Computed values

## Fe<sub>4</sub>O<sub>3</sub>F<sub>5</sub> (Pc, No. 7)
HSE06 results
highest Fe on-site moment magnitude within atom-centered spheres: 3.93 μB
highest O on-site moment magnitude within atom-centered spheres: 0.15 μB